pristine GaAs(110) after an uptake of 8.9 Cl atoms nm⁻², recoil ejection of GaCl3 from the surface, single 0.6829 eV recoil event, entire GaCl3 fragment knocked perpendicularly away from the surface, initially held by 1 Ga–Cl bond with its Ga atom 1.78 Å lower than the highest atom, lateral cell area 1.35 nm², 0 K by r2SCAN molecular dynamics → Δz of GaCl3 at 60.88 fs 0.510 Å, Δz of GaCl3 at 136.79 fs 1.02 Å, Δz of GaCl3 at 226.1 fs 1.51 Å, Δz of GaCl3 at 333.27 fs 2.00 Å, Δz of GaCl3 at 471.7 fs 2.51 Å